Calculated properties

[rev-vdW-DF2] O-transfer step from adsorbed COOH to the Ir(100) surface, COOH* → COH* + O*: O-C bond length in the transition state (breaking bond) = 1.90 Å, ν_imag of the transition state (magnitude, slab frozen) = 451 cm-1, q_ads(TS), net Bader charge = -0.71 e, zero-point energy contribution to the forward activation barrier = -0.08 eV